r²SCAN run on Na12Hg (#204) finished: volumetric mass density = 1.75 g/cc, decomposition energy ΔE_d (compound minus competing phases) = 18 meV per atom, cohesive energy E_c = 1.06 eV per atom, N(E_F) = 0.45 per eV per atom
r²SCAN run on RbGeH (P21/m) finished: volumetric mass density = 3.45 g/cc, decomposition energy ΔE_d (compound minus competing phases) = 4 meV per atom